Simulation summary

Within r2SCAN+rVV10, monoclinic PbY2ThTe6 (C2/m) is found to have a K_0 of 28 GPa.

Within DFT (r2SCAN), TiAl2 (Cmmm) is found to have a G of 90 GPa and a modulus of elasticity in tension of 215 GPa.

Within DFT (r2SCAN), WC-type molybdenum monocarbide is found to have a mean atomic volume of 10.3 Å³ per atom.

The (10-11) surface of Na6SeS5 (P31m) was studied in r2SCAN+rVV10, where its E_surf equals 0.44 J/m2.

Within DFT (r2SCAN), YZrB4 (P6/mmm) is found to have a magnetic moment of 0.00 μB per atom.

Within r2SCAN+rVV10, cubic Hg3ZnS4 (P-43m) is found to have a mean atomic volume of 23.9 Å³ per atom.

Within r2SCAN+rVV10, monoclinic Na2Mo6Se3S3 (P21/m) is found to have an elongation of the Wulff shape of 4.52, a flatness of the Wulff construction of 1.01, a percentage of total facet area from the dominant form in the equilibrium morphology of 29 %, a Wulff-averaged surface energy of 0.40 J/m2, a formation energy at a particle size of 5 nm of -0.706 eV atom⁻¹ and a degree of sphericity of the equilibrium crystal habit of 0.73.

tetragonal ZrIrPt2 (P4/mmm) was studied in DFT (PBEsol), where its enthalpy of formation equals -0.94 eV atom⁻¹.